First-principles data

At the transition-state theory on optB88-vdW//r2SCAN+rVV10 (no better than guessing on published processes) level, the initial uptake of (cyclopentadienyl)tris(dimethylamido)hafnium after the inhibitor iodoethane (100 Pa; a full layer wherever it stays) on bare Cu(111) versus amorphous HfO2 with 6.7 OH per nm² (precursor at 10 Pa) (remark: r2SCAN+rVV10 missed its lab check on sticking probabilities; first steps on ideal surfaces, not a film's selectivity; one patch of a glass that a learned potential made; this approach missed its lab check on selectivity; uptake on HfO2 is rough) shows an orders of magnitude by which uptake on Cu(111) is faster than on HfO$_{2}$ at 150 °C of 6.0 and an orders of magnitude by which uptake on Cu(111) is faster than on HfO$_{2}$ at 250 °C of 6.3.